ferromagnetic Ni(111) slab with one Pt-for-Ni substitution 2.0 Å below the surface
functional: rev-vdW-DF2
height of Pt relative to the top atomic plane of the clean surface: -1.94 Å
Pt displacement from the ideal lattice site: 0.06 Å
closest platinum–nickel contact distance: 2.51 Å
Bader net atomic charge Q(Pt): -0.50 e
change in slab magnetic moment: -0.2 μ_B
largest host-lattice atomic displacement u_max: 0.11 Å

Al-terminated NiAl(100) surface with one Al atom at 2.9 Å depth replaced by Pt
functional: rev-vdW-DF2
height of Pt relative to the top atomic plane of the clean surface: -2.74 Å
Pt displacement from the ideal lattice site: 0.11 Å
closest platinum–aluminum contact distance: 2.57 Å
closest platinum–nickel contact distance: 2.66 Å
Bader net atomic charge Q(Pt): -1.45 e
largest host-lattice atomic displacement u_max: 0.32 Å

Pt in place of one Si atom 5.1 Å below the Si-terminated C49-TiSi2(021) surface, axes a < c < b
functional: rev-vdW-DF2
remark: the real surface would probably be partly covered by its own adatoms
height of Pt relative to the top atomic plane of the clean surface: -5.16 Å
Pt displacement from the ideal lattice site: 0.15 Å
closest platinum–silicon contact distance: 2.50 Å
closest platinum–titanium contact distance: 2.68 Å
Bader net atomic charge Q(Pt): -1.38 e
largest host-lattice atomic displacement u_max: 0.15 Å